Calculated properties

In substituting for Au in Sc2AuAl3 [R-3m] (1 in 8) was studied in r2SCAN meta-GGA, where its substitution energy equals 1.4 eV.
In6P2As3Sb [P-4m2] was studied in r2SCAN+rVV10, where its calculated gap between filled and empty levels equals 0.178 eV.